| Formula | Space group | System | Theory | Result |
|---|---|---|---|---|
| Mg2MnNb2O8 | C2/c, no. 15 | - | r²SCAN+U | largest atomic moment 4.20 μB; magnetisation 0.00 T; lead of parallel spins over the best other order -2 meV per magnetic atom |
| G-phase Hf6Co7Al16 | - | - | r²SCAN+rVV10 | volume 15 Å³/atom |
| PrGeBi(010) slab | Cmcm, no. 63 | - | DFT (r2SCAN) | adsorption energy of whole N2 in r2SCAN -0.59 eV |
| MgIn3(111) slab | Pm-3m, no. 221 | - | DFT (r2SCAN) | adsorption energy of whole H2O in r2SCAN -0.62 eV |
| Cu31Si4Cl | Pmm2, no. 25 | NM calculation | DFT (r2SCAN) | formation energy 0.0 eV/atom |
| HfZr5N3 | C2/m | (010) surface | DFT (r2SCAN) | surface energy 1.8 J/m2 |
| Bi2ZrO5 | Pnma, no. 62 | Al in an interstitial position (Al_i) | the study of a defect (r²SCAN, against HSE06's band edges) | defect's formation energy in mid-gap, under the growth that favours it 1.84 eV; interstitial's formation energy in mid-gap, from its element -3.33 eV |
| Y3IrO6 | R-3, no. 148 | - | PBE0 | calculated band gap 4.7 eV |